Simulation summary

Sr_Hf–V_O pair at the 180° domain wall lying in the (010) plane of the polar o-phase (Pca2₁) of Hf0.5Zr0.5O2, with the tetragonal pattern reversed and the polar layers in register, which is locally Pbca, cations ordered in planes that alternate along c, charge 0, defect at (0, 0, 0) and (0.25, -0.25, -0.25) of the non-polar parent's cell, 3-fold O site, one defect per 53 Å² of wall
functional: r²SCAN+rVV10
remark: the defect changes its form as the wall passes
min. Sr bond length (most stable DW site): 2.38 Å
Sr Bader charge at the energetically favoured wall site: 1.60 e